Computed values

Mg3Au4Ga4 (No. 71) / r2SCAN / nearest neighbours (Au–Ga) 2.54 Å / nearest neighbours (Mg–Au) 2.85 Å
Y4AlSn3 (Pmm2) / r2SCAN / nearest neighbours (Al–Sn) 2.80 Å / nearest neighbours (Sn–Sn) 2.97 Å / nearest neighbours (Y–Sn) 3.09 Å / nearest neighbours (Y–Al) 3.12 Å
MgPtBi (No. 216) / r2SCAN / nearest neighbours (Mg–Pt) 2.80 Å / nearest neighbours (Pt–Bi) 2.80 Å
Cm2SiBr2 (No. 164) / r²SCAN+rVV10 / nearest neighbours (Cm–Si) 2.91 Å / nearest neighbours (Cm–Br) 3.00 Å
Hf2IrAl3 (No. 166) / r2SCAN / nearest neighbours (Ir–Al) 2.59 Å / nearest neighbours (Hf–Al) 3.00 Å
Fe3Ir (P2/m) / r2SCAN / nearest neighbours (Fe–Fe) 2.48 Å / nearest neighbours (Fe–Ir) 2.53 Å
YMg2Pt2 (I4/mmm) / r2SCAN / nearest neighbours (Mg–Pt) 2.67 Å / nearest neighbours (Pt–Pt) 2.67 Å / nearest neighbours (Y–Pt) 3.12 Å
Rb2ThI4Br2 (No. 12) / r²SCAN+rVV10 / nearest neighbours (Th–Br) 2.81 Å / nearest neighbours (Th–I) 3.07 Å / nearest neighbours (Rb–Br) 3.45 Å